Computed values

1. In₃Al₃As₄Sb₂ in P2, No. 3, Zn_In (next to 2 As and 2 Sb), 1-in-6 replacement: r2SCAN+D4 substitutional energy 0.60 eV
2. WSe₆ICl₆ in P-1, No. 2, S_Se (site 3 of 3), 1-in-12 replacement: HSE06+D3(BJ) substitutional energy -0.09 eV
3. Lu6IrO12 in R-3: HSE06 B_0 161 GPa
4. PdAu₂Sn₆ in C2/m, No. 12, (1 0 0) surface, 5.0 Å thin film: r2SCAN specific surface energy 0.64 J/m²
5. cesium hexafluoroplatinate(IV) in P-3m1, No. 164, (10-10) surface, 10.7 Å thin film: HSE06 ionization energy 6.89 eV
6. Mg₂CdTe₃ in Cc, No. 9, (0 1 0) surface, 6.8 Å thin film: PBEsol computed minimum direct band gap 2.061 eV
7. Cd₂HgZn₃Se₆ in P3m1, No. 156: PBEsol computed energy gap between occupied and unoccupied states 0.141 eV
8. ordered BeSe₀.₅Te₀.₅ in I-42d, No. 122, Bi_Te, 1-in-16 replacement: LDA (remark: doubtful: the moment doesn't fit the electron count, so bands are partly filled on this k-mesh) total spin moment per cell 0.730 μ_B, maximum local spin moment 0.176 μ_B